DFT results

formula & symmetry & theory & remark & ΔHf [eV/atom] \\
\hline
Lu₄Pd₅In & P4/mmm & HSE06 & - & -0.99 \\
C₁₈H₁₂N₂S₂ & P-1 & LDA & doubtful: it includes the strain energy of another functional's geometry & -0.04 \\